interstitial H in amorphous InGaZnO4 (cooled at 270 K/ps), charge +1, as a hydroxyl whose O is bonded to Zn at 1.97 Å, In at 2.13 Å, with the next O 1.71 Å from H
functional: r²SCAN
remark: a learned potential made the glass; this method's wavenumbers just missed their lab check
harmonic O-H stretch wavenumber: 3313 cm-1
O-H bond length: 0.984 Å
Bader charge of H: 0.60 e

InP (space group F-43m), ordered substitutional alloy with Ga occupying 1/4 of the In sites, neutral In3GaP4 supercell, space group P-43m, uniaxial tension along [111], all other stress components relaxed
functional: r²SCAN
strain energy (at 13.2% tensile strain): 139.7 meV/atom
strain energy (at 14.1% tensile strain): 155.3 meV/atom
strain energy (at 14.6% tensile strain): 163.2 meV/atom
strain energy (at 14.8% tensile strain): 167.0 meV/atom
strain energy (at 15% tensile strain): 170.8 meV/atom

Be–O pair (neutral atoms, isolated), lowest-energy electronic solution found, vs. two non-interacting atoms
functional: scalar-relativistic r2SCAN
remark: not checked against measurements
interaction energy (0.6 Å apart): 62.23 eV
interaction energy (0.7 Å apart): 35.05 eV
interaction energy (0.8 Å apart): 17.37 eV
interaction energy (0.9 Å apart): 6.559 eV
interaction energy (1 Å apart): 0.392 eV
interaction energy (1.1 Å apart): -2.881 eV

EtSH adsorbed on Si(111), with one H on each top Si atom, molecular adsorbate, areal density 0.87 nm⁻²
functional: ωB97M-V//r2SCAN+rVV10
remark: not checked against measurements
adsorption energy (negative if bound): -0.31 eV

gaseous W(C2H4)(CO)5, name: pentacarbonyl(ethylene)tungsten
functional: binary-encounter-Bethe (BEB) theory on Hartree-Fock orbitals with an ωB97M-V threshold
remark: not checked against measurements; its ionization threshold is unsure; Hartree-Fock's electronic state may differ from DFT's
total electron-impact ionization cross section at 50 eV: 20.6 Å²
total electron-impact ionization cross section at 70 eV: 22.6 Å²
total electron-impact ionization cross section at 100 eV: 22.7 Å²
total electron-impact ionization cross section at 200 eV: 19.0 Å²
total electron-impact ionization cross section at 500 eV: 11.6 Å²
total electron-impact ionization cross section at 1000 eV: 7.17 Å²

gaseous Si(NiPr2)⁻, triplet, anion of: (diisopropylamido)silicon
functional: ωB97X-D3(BJ)
remark: a ground state's spin is unsure; more diffuse functions might bind the anion more
Hirshfeld charge on the Si atom: -0.54 e
Hirshfeld charge on the diisopropylamido ligand: -0.46 e
Hirshfeld spin population on the Si atom: 1.61
Hirshfeld spin population on the diisopropylamido ligand: 0.39

anatase cell of 8 TiO2 units with aluminum replacing 1 of the titanium atoms and 1 Li in the interstices, most favorable arrangement found, no external stress
functional: DFT-LDA
remark: the same calculation in r2SCAN+rVV10 missed its lab check; these methods wrongly put other TiO2 phases below rutile
energy relative to the rutile phase: -77.1 meV per formula unit

Al2O3, primary knock-on aluminum atom, corundum, CN = 6 (O), 190 atoms, 0 K, one run with E_PKA = 81 eV, direction [1 -0.12 -0.88 -0.05], 38° off a PKA-to-ligand vector, impact parameter b = 0.8 Å to Al 2.7 Å ahead
functional: r2SCAN molecular dynamics
potential energy over the perfect crystal's (at 36.03 fs): 48.14 eV
potential energy over the perfect crystal's (at 53.93 fs): 54.73 eV
potential energy over the perfect crystal's (at 81.34 fs): 49.17 eV
potential energy over the perfect crystal's (at 121.72 fs): 44.98 eV
potential energy over the perfect crystal's (at 180.77 fs): 39.79 eV
potential energy over the perfect crystal's (at 271.66 fs): 30.49 eV

monoclinic AuAl (space group P21/m), stoichiometric, monoclinic cell with β = 92°
functional: PBEsol + transition-state theory with r2SCAN vibrations
remark: the same calculation in r2SCAN missed its lab check on diffusion in compounds; a lower path may exist
Arrhenius activation energy at 300 °C of the net-transport (not tracer) diffusivity of Au (along b): 1.76 eV
log10 of the net-transport (not tracer) diffusivity of Au in cm²/s at 100 °C (along b): -25.6
log10 of the net-transport (not tracer) diffusivity of Au in cm²/s at 300 °C (along b): -17.4
log10 of the net-transport (not tracer) diffusivity of Au in cm²/s at 400 °C (along b): -15.1

elementary step MoCl* → Mo* + Cl* over the silicon-terminated (10-11) facet of hexagonal MoSi2
functional: harmonic transition-state theory on optB88-vdW//rev-vdW-DF2
remark: the same calculation in rev-vdW-DF2 missed its lab check on barriers
log10 of the forward rate constant in s⁻¹ (200 °C): -1.5
log10 of the forward rate constant in s⁻¹ (300 °C): 0.9
log10 of the forward rate constant in s⁻¹ (400 °C): 2.6
log10 of the backward rate constant in s⁻¹ (300 °C, per site at unit coverages): 7.5

gas-phase CO⁺ formation via e⁻ + Co(SiH3)(CO)4 → Co(SiH3)(CO)3 + CO⁺ + 2e⁻
functional: ωB97M-V//ωB97X-D3(BJ)
remark: not checked against measurements
thermochemical threshold energy at 0 K: 15.60 eV

wurtzite AlN alloyed with Nd at 8.33% of the cation sites, zero external stress, single Al44Nd4N48 SQS cell, lowest-lying free (unconstrained) switching path found, 48-f.u. cell
functional: GGA-PBEsol
remark: not checked against measurements
switching barrier: 66.3 meV per formula unit

hexagonal LuCuSn (space group P63/mmc), crystal structure from r2SCAN
functional: r²SCAN
mean Fermi velocity: 6.50 ×10⁵ m/s

quartz (SiO2) (space group P3221), F-for-O substitution complexed with H in an interstitial position, charge -1, spin 1/2, about C1 symmetry, nucleus: H with 2 Si at 1.63 to 1.82 Å, part of the defect, 1.82 Å from the atom with the most spin
functional: HSE
remark: this charge is never the stable one
isotropic ¹H hyperfine coupling a: 401 MHz
axial ¹H hyperfine coupling b (A∥ = a + 2b): 3.08 MHz
net spin on the atom (in its Voronoi cell): 0.238 electrons
net s spin on the atom (in its PAW sphere): 0.103 electrons

amorphous multicomponent oxide with In, Ga and Zn cations in a mole ratio of 3:1:2, O atom (bonded to 2 In and 1 Zn at 1.92 to 2.15 Å), quenched, defect-free, sample ID 4
functional: r²SCAN
remark: such values missed their lab check; a learned potential made the glass; the sign means little, as η is near 1
quadrupole coupling C_Q of ¹⁷O: -4.84 MHz
field-gradient asymmetry η: 0.96

clean Ru(0001), ordered monolayer of the alkyne C14H26 (R-C≡CH → RCC* + ½ H2, R = dodecyl)
functional: rev-vdW-DF2
remark: not checked against measurements; a small difference, which magnifies errors
reaction energy per added molecule (on going from 3.97 to 4.54 per nm², negative if favourable): -2.7 eV
reaction energy per added molecule (on going from 4.54 to 5.29 per nm², negative if favourable): -3.0 eV

the reaction Cu(hfac)2* + H* → Cu(hfac)* + Hhfac* on Al-terminated θ-CuAl2(001), Hhfac: hexafluoroacetylacetone (enol), hfac: hexafluoroacetylacetonate
functional: harmonic transition-state theory on optB88-vdW//rev-vdW-DF2
remark: the same calculation in rev-vdW-DF2 missed its lab check on barriers
log10 of the forward rate constant in s⁻¹ (200 °C, per site at unit coverages): -1.6
log10 of the forward rate constant in s⁻¹ (300 °C, per site at unit coverages): 0.9
log10 of the forward rate constant in s⁻¹ (400 °C, per site at unit coverages): 2.6
log10 of the backward rate constant in s⁻¹ (300 °C, per site at unit coverages): -1.8

V–Co pair (neutral atoms, isolated), lowest-energy electronic solution found, vs. two non-interacting atoms
functional: scalar-relativistic CCSD(T)
remark: not checked against measurements
interaction energy (0.7 Å apart): 289.1 eV
interaction energy (0.8 Å apart): 163.7 eV
interaction energy (0.9 Å apart): 95.20 eV
interaction energy (1 Å apart): 54.69 eV
interaction energy (1.1 Å apart): 30.36 eV
interaction energy (1.5 Å apart): 1.037 eV

clean Al(111), Cl atom (in Cl3Mo; bonded to Mo, and to Al of the surface; one of 3 alike) of the adsorbed product of the step MoCl4* → MoCl3* + Cl* (earlier: MoCl5 dissociates at its bond to Cl), adsorption density 0.91 nm⁻²
functional: RPBE ΔSCF on r2SCAN+rVV10 geometries
remark: its lab check passed, but had no case like this; the product may have lower forms
core-level Cl 2p3/2 binding energy (from the Fermi level, calibrated to one measured line): 198.76 eV

hexagonal SiC (space group P63mc), brittle cleavage parallel to the (10-11) crystallographic plane, 4H crystal split into Si- and C-terminated halves between atomic planes separated by 0.48 Å
functional: r²SCAN
traction (at a rigid opening of 0.15 Å): 34.8 GPa
traction (at a rigid opening of 0.3 Å): 53.6 GPa
traction (at a rigid opening of 0.45 Å): 62.5 GPa
traction (at a rigid opening of 0.6 Å): 65.1 GPa
traction (at a rigid opening of 0.8 Å): 62.6 GPa
traction (at a rigid opening of 1.05 Å): 49.9 GPa

the gas-phase dissociative electron attachment e⁻ + ZnCpCl → ZnCl⁻ + Cp
functional: B2GP-PLYP-D3(BJ)//ωB97X-D3(BJ)
remark: not checked against measurements
thermochemical threshold energy at 0 K: 0.82 eV

gas-phase reaction HfI4 + Si(OSiH3)3 → HfI3 + SiI(OSiH3)3, second reactant: a molecular model of an E′ centre, which is a threefold Si with an unpaired electron; surface modeled: silica
functional: PBE0-D3(BJ)//ωB97X-D3(BJ)
remark: not checked against measurements; strong spin-orbit coupling is left out
reaction enthalpy at 298 K: 9.9 kJ/mol

WSi2 (space group I4/mmm)
functional: RPBE on rescaled r2SCAN geometries
remark: not checked against measurements
bulk ballistic conductance per area at 300 K (along [1-10]): 0.133 ×10¹⁵ S/m²

an O vacancy with added H near the interface of amorphous HfO2 on amorphous InGaZn4O7, 0.9 Å into the amorphous InGaZn4O7 from interface 2
functional: HSE
remark: one site in one model; the passivant doesn't stay bonded at the defect
net spin moment (charge state +1): 0.00 μB
length of the H atom's shortest bond, to O (charge state +1): 0.984 Å
intrinsic atomic orbital (IAO) charge of the H atom (charge state +1): 0.37 e